Calculated properties

Within HISS, a (110) slab of NiPd₄Mg₅ (space group P4/mmm) (8.5 Å film) is found to have a computed band gap of 0.00 eV.
A (010) slab of BiSrO₂Br (space group P2₁/m) (10.6 Å film) was studied in DFT-r2SCAN, where its computed band gap equals 3.52 eV.
A (110) slab of SnGa₂Te (space group I4̄2d) (13.1 Å film) was studied in WC, where its computed band gap equals 0.40 eV.
A (112̄0) slab of Pt₆Ba₂SiAs (space group R3̄m) (13.4 Å film) was studied in DFT-r2SCAN, where its computed band gap equals 0.00 eV.